Computed values

* Hf6Os7Al16 (space group Fm-3m): DFT (r2SCAN) heat of formation -0.6 eV/atom
* LuBi3Ta12O36 (space group Cm): r²SCANh heat of formation -2.9 eV/atom
* CaW2O6 (space group Pnma): hybrid DFT (HSE06) heat of formation -2.3 eV/atom
* BiZn8In7Al8O32 (space group C2/m): r²SCANh heat of formation -2.2 eV/atom